{"formula": "Ru2Al3", "sg": "I4/mmm", "case": "monocrystalline with (110) top facet, current flow in the plane of that facet and normal to [1-10], zero surface specularity", "xc": "r²SCAN + a Boltzmann size-effect model", "remark": "not checked against measurements; its bulk resistivity comes from a calculation that missed its lab check", "ρ(295 K) of a square wire, w = h = 5 nm [μΩ-cm]": 104, "ρ(295 K) of a square wire, w = h = 10 nm [μΩ-cm]": 61.1, "ρ(295 K) of a square wire, w = h = 20 nm [μΩ-cm]": 40.0}
{"formula": "D022 TaPd3", "sg": "I4/mmm", "case": "monocrystalline with (101) top facet, current flow in the plane of that facet and normal to [010], zero surface specularity", "xc": "r²SCAN + a Boltzmann size-effect model", "remark": "not checked against measurements; its bulk resistivity comes from a calculation that missed its lab check", "ρ(295 K) of a square wire, w = h = 5 nm [μΩ-cm]": 48.8, "ρ(295 K) of a square wire, w = h = 10 nm [μΩ-cm]": 30.0, "ρ(295 K) of a square wire, w = h = 20 nm [μΩ-cm]": 20.4}
{"formula": "lutetium monosilicide", "sg": "Cmcm", "case": "(011) single crystal, transport along [100], fully diffuse surface scattering (p = 0)", "xc": "r²SCAN + a Boltzmann size-effect model", "remark": "not checked against measurements; its bulk resistivity comes from a calculation that missed its lab check", "ρ(295 K) of a square wire, w = h = 5 nm [μΩ-cm]": 169, "ρ(295 K) of a square wire, w = h = 10 nm [μΩ-cm]": 109, "ρ(295 K) of a square wire, w = h = 20 nm [μΩ-cm]": 79.5}
{"formula": "rhodium", "case": "monocrystalline, zero surface specularity, mean over crystallographic orientations", "xc": "PBEsol + a Boltzmann size-effect model", "remark": "not checked against measurements", "ρ(295 K) of a square wire, w = h = 5 nm [μΩ-cm]": 10.4, "ρ(295 K) of a square wire, w = h = 10 nm [μΩ-cm]": 7.17, "ρ(295 K) of a square wire, w = h = 20 nm [μΩ-cm]": 5.56, "ρ(295 K) of a square wire, w = h = 50 nm [μΩ-cm]": 4.65}